DFT results

hydroxylated rutile SnO2(110), with 4.7 terminal OH and 4.7 bridging OH per nm², reaction O-Sn(iPr)(NMe2)2* + H2O → O-Sn(iPr)(NMe2)(OH)* + HNMe2 (co-reactant's ligand exchange; following O-H* + Sn(iPr)(NMe2)3 → O-Sn(iPr)(NMe2)2* + HNMe2; the grafted Sn is bonded to one O of the surface), 1.29 nm² cell
functional: RPBE//r²SCAN+rVV10
remark: r2SCAN+rVV10 missed its lab check on barriers; a lower path may exist; other bonds change too; sensitive to the slab's thickness
Ea,rev (from adsorbed products): 0.63 eV
overall kinetic barrier for reaction and desorption (largest cumulative climb between any state and a later one): 0.59 eV

amorphous form of In₂O₃, O atom (bonded to 3 In; 3.49 Å from the defect) at interstitial H (charge -1; as a hydroxyl; nearest metals In at 2.7 Å, In at 2.8 Å, In at 2.9 Å, In at 3.2 Å and In at 3.7 Å)
functional: DFT-r2SCAN
remark: not checked against measurements; a learned potential made the glass; metals trap two of the electrons, and in HSE06 such forms are almost never as stable as charge +1; without the cell's charged background, about 0.2 eV higher per unit of positive charge; with the core hole its sign may differ
ΔEB(O 1s, initial state) with respect to the pristine-film O average: -0.10 eV
initial-state ΔBE(O 1s) vs. the same atom without the defect: -0.22 eV

W in place of Hf at the 180° domain wall on (100) in polar orthorhombic (Pca21) HfO2, with the tetragonal pattern kept and the polar layers in register, charge +2, defect at (0, 0, 0) of the non-polar parent's cell, one defect per 51 Å² of wall, wall moving with oxygen staying in its cation tetrahedron
functional: r²SCAN+rVV10
remark: not checked against measurements; the fixed cell favours places midway through a step; depends on the cell's width; uncorrected for its images' field, which can attract the wall
ΔE‡ of the domain-wall step through the defect, easier direction: 0.597 eV
energy barrier for the domain wall to step through the defect in the harder direction: 0.604 eV
overall DW propagation barrier across the defect site (easier direction): 0.597 eV
Ea for domain-wall motion past the defect (overall, hard direction): 0.604 eV

amorphous In-Zn-O with In:Zn = 2:1, O atom (bonded to 2 In and 2 Zn; 3.05 Å from the defect) at interstitial H (charge -1; as H on metal; nearest metals In at 1.9 Å, In at 1.9 Å, In at 2.5 Å, In at 3.1 Å and In at 3.4 Å)
functional: DFT-r2SCAN
remark: not checked against measurements; a learned potential made the glass; the structure isn't a minimum in HSE06; usually not the lowest form at this charge; includes a lasting rearrangement of the glass; without the cell's charged background, about 0.2 eV higher per unit of positive charge; with the core hole its sign may differ
ΔEB(O 1s, initial state) with respect to the pristine-film O average: 0.47 eV
initial-state ΔBE(O 1s) vs. the same atom without the defect: -0.16 eV

α-cristobalite SiO₂(101) with a single-silanol density of 4.9 nm⁻², band of the O-H stretch of hydrogen-bonded OH bonded to Hf (one mode per cell) at the reacting site before the step O-Hf(C5H5)(OH)2* + H2O → O-Hf(OH)3* + CpH (earlier: HfCp(NMe2)3 binds at O-H and loses NMe2 as HNMe2, then H2O replaces the grafted group's NMe2 with OH, releasing HNMe2 (twice)), 1.6 nm² supercell
functional: r²SCAN+rVV10
average length of the stretching bonds: 0.968 angstrom
longitudinal interatomic force constant (Cartesian IFC) of the bond: 46.4 eV/Å²
d(H···O): 2.01 angstrom

a single Zn adatom on bare GaAs(110)
functional: r²SCAN+rVV10
remark: this method missed its lab check on barriers; a lower route may have been missed
minimum activation energy for surface diffusion by hopping: 0.626 eV
Ed (hopping, second easiest direction): 0.866 eV

gas-phase dissociation V(OH)(OEt)3⁻ → V(OEt)3⁻ + OH
functional: ωB97M-V//ωB97X-D3(BJ)
remark: not checked against measurements
dissociation energy at 0 K: 4.49 eV

θ-Al2O3 in C2/m, Mg on Al's site, on the Al site with 6 O neighbours at a mean 1.93 Å, net spin 2 μB at charge +1 and 1 μB at charge 0
functional: DFT-HSE06
remark: the carrier changes its orbital on the way; from an extrapolated curve; such barriers missed their lab check, and real ones can be far lower
classical hole trapping barrier from configuration-coordinate potential energy curves, defect charge 0 before capture: 0.18 eV
nonradiative hole capture barrier in the Marcus approximation, charge state 0 before capture: 0.18 eV

aqueous cleavage of the Si-N bond of Si(OPO(OH)2)(OH)2-NHSiH3 (a cluster model of nitride in phosphoric acid) by HF with H3O⁺, 3 additional explicit water molecules, 1 M preassociated etchant, associative pathway
functional: ωB97M-V/SMD//B3LYP-D4
remark: this method missed its lab check
Gibbs energy change ΔG for forming the prereaction complex from the separated reactants at 25 °C: -2.7 kJ/mol

tetragonal hafnium(IV) silicate in No. 141, complex formed by substitutional Y on the Hf site and substitutional Y on the Hf site, q = 0, S = 1, near-C2h point group
functional: r²SCAN on HSE06 geometries
summed spin population Σρ(Hf): -0.02 electrons
summed spin population Σρ(O): 2.08 electrons
summed spin population Σρ(Si): -0.04 electrons
summed spin population Σρ(Y): -0.02 electrons

bond-breaking step MoO₂I₂* → MoOI₂* + oxygen adatom on molybdenum (110) with a preadsorbed CO density of 10.7 nm⁻², 1.12 nm² surface supercell
functional: harmonic transition-state theory on rev-vdW-DF2
remark: this method missed its lab check on clean surfaces' barriers; the saddle has no imaginary mode on a rigid slab; may be too fast, as any rise to the separated fragments isn't counted
log10 of the probability of reaction per impinging gas molecule at 300 °C, provided the layer does not block it: 0.0

cubic zinc telluride in No. 216, Zn-site vacancy, lowest-energy structure taken separately for each charge
functional: DFT-HSE06
remark: not checked against measurements
relaxation volume of the defect with charge -1, electron chemical potential at the VBM: -16.1 Å^3
trace of the relaxation volume tensor for q = -1, EF at the CBM: -33.6 Å^3
gradient of formation energy against tensile biaxial strain, (001) plane, charge -1, p-type limit (EF at VBM): 44 meV/%
dE_f/dε for uniaxial stress ∥ [110] (ε > 0 in tension, q = -1, EF = E_VBM, min. over orientations): 5 meV/%
formation energy change per unit tensile strain under [110] uniaxial stress, highest value over orientations, q = -1, EF at the valence band maximum: 38 meV/%